First-principles data

diamond-cubic Ge in Fd-3m, Co on Ge's site, net spin 1 μB at charge 0 and 2 μB at charge -1 | hybrid DFT (HSE06) (remark: may be a broken-symmetry spin state; depends on the cell's size; such values missed their lab check) | emission width at 0 K (electron capture at charge 0): 0.05 eV | emission width at 0 K (hole capture at charge -1): 0.03 eV
Ir(111)/w-GaN(0001)/Ir(111) capacitor in short circuit, 8 cation layers thick, fcc Ir strained to match the film, abrupt interfaces, single domain | PBEsol with a finer k-mesh on r2SCAN+rVV10 geometries (remark: the same calculation in r2SCAN+rVV10 missed its lab check; includes any change in the interface's bonding) | change in the electron barrier on polarization switching (pointing away from the electrode minus toward it): -0.54 eV
HfO₂ in the tetragonal P42/nmc phase, polar-phase (101) in-plane lattice, ε∥ = 0%, this phase in its lowest-energy epitaxial orientation | r2SCAN+rVV10 | volume per cation site: 32.88 Å³ | mean in-plane stress (positive if tensile): -1.0 GPa
pristine Co(0001), surface Co atom (bonded to 9 Co, and to Si of the adsorbate; 0.1 Å below the adsorbate-free surface's top heavy atom) beside reacted SiCl4 (split into Cl2Si (on Co) and 2 × Cl (on Co)), at a coverage of 1.19/nm² | r2SCAN+rVV10 (remark: other products may be lower) | shortest bond length Co-Co: 2.36 Å | longest bond length Co-Co: 2.52 Å | bond length Co-Si (to the adsorbate): 2.14 Å
copper in #225, Ru_Cu–P_Cu defect pair, supercell of 108 sites, pair distance 2.33 Å, ideal sites 2.53 Å apart, 4 shared host neighbours | DFT (r2SCAN) | shortest P-Cu distance: 2.50 Å | displacement of P off the lattice site: 0.07 Å
cobalt monosilicide in #198, randomly distributed substitutional C on Si sites, concentration 24% on the silicon sublattice, 12.0 per 100 sites overall, frozen ions, orientationally averaged | PBEsol + Kubo-Greenwood (remark: not checked against measurements; unreliable and perhaps mostly an artifact, as the method gives even the perfect crystal a sizable resistivity; the host has few or slow carriers, so it may be off severalfold; many defects may have changed form on relaxing; not fully relaxed) | residual resistivity: 411 μΩ cm | residual resistivity per defect concentration: 34 μΩ cm per % of sites
amorphous Si₃N₄ with surface densities of 4.3 NH₂ and 4.3 NH per nm², reaction N-H* + Hf(OiPr)4 → N-Hf(OiPr)3* + iPrOH (Hf(OiPr)4 = tetraisopropoxohafnium) at a full inhibitor layer of acetylacetone (enol) (bound by Hacac + NH2* → C5H7O2* + NH3; 3.4 per nm²), A = 1.16 nm², P = 10 Pa | transition-state theory on ωB97M-V//r2SCAN+rVV10 (remark: not checked against measurements; from a constrained structure, not a true saddle; its edge-sharing tetrahedra may be unusually reactive; one patch of a glass that a learned potential made; the slab has a lower form; with estimated vibrations) | log10 of the reaction probability per collision (250 °C): -47.4
polar o-ZrO₂ co-doped on the cation sublattice with Lu (12.5%) and Nb (12.5%), cell relaxed to zero stress, single Zr₂₄Lu₄Nb₄O₆₄ SQS, all units switched together through Pbcm, oxygen penetrating the cation planes | DFT (r2SCAN) (remark: not checked against measurements) | switching barrier: 133.9 meV per formula unit | energy of the reversed state relative to the start, with the dopants left in place: 0.1 meV per formula unit | spontaneous polarization (half the charge switched along c): 68.2 μC/cm²
amorphous InGaZnO₄ with a low mass density of 5.53 g cm⁻³, O atom (bonded to 1 In and 2 Ga; 2.76 Å from the defect) (the higher in coupling of 2 such) at an O vacancy holding one H (charge +1; as H on metal; the missing O was bonded to 2 In, 1 Ga and 1 Zn; nearest metals Ga at 1.7 Å, Zn at 2.0 Å, In at 2.6 Å, In at 2.9 Å and Ga at 3.2 Å) | HSE06 on r2SCAN geometries (remark: such values missed their lab check; a learned potential made the glass) | quadrupole coupling C_Q of ¹⁷O: 6.34 MHz
reaction Ta(N(CH3)2)5* → Ta(CH3NCH2)(N(CH3)2)4* + H* on Si-terminated TaSi2(10-12) | rev-vdW-DF2 (remark: the barrier may be too low, as DFT didn't follow the whole path) | C-H distance in the transition state (breaking bond): 1.61 Å | magnitude of the transition state's imaginary frequency (rigid slab): 242 cm-1 | net Bader charge on the adsorbate in the transition state: 0.09 e | zero-point correction to the forward barrier: -0.13 eV
the reaction CH3C(O)CHCCH2* → CH3CCHCCH2* + O* on Si-terminated PtSi(011) (axes b < a < c) | r2SCAN+rVV10//rev-vdW-DF2 (remark: not checked against measurements; the surface itself rearranges) | reaction energy (each species adsorbed separately): -0.19 eV
the reaction Ni(dmap)2* → Ni(dmap)* + dmap* on Ni(111), dmap: 1-dimethylamino-2-propoxide | RPBE//rev-vdW-DF2 (remark: this method puts whole depositions too far uphill) | reaction energy (each species adsorbed separately): -0.57 eV